First-principles data

N₂YZr (R-3m, no. 166)
functional: r2SCAN
resistivity from phonons at 300 K (in the basal plane): 14.41 μΩ cm
resistivity from phonons at 300 K (along c): 13.00 μΩ cm
electron-phonon coupling constant λ: 0.466
electrons' mean free path at 300 K: 8.883 nm

CaGe₂K₂S₄ (C2/m, no. 12)
functional: PBEsol
volume: 24.1 Å³/atom